Computed values

Q: What does r²SCAN+rVV10 give for Ga2Li2SiS6 in #43?
A: The indirect-gap exciton binding energy corrected for screening by lattice polarization is 0.1931 eV, the E_B of the lowest-lying exciton with ionic screening included is 0.1931 eV, the lowest-exciton radius r_exc including lattice polarization is 5.1 Å, the 90th-percentile phonon energy weighted by contribution to ionic screening is 66 meV and the relative decrease in exciton binding energy from phonon screening (lowest exciton, direct or indirect) is 42 %.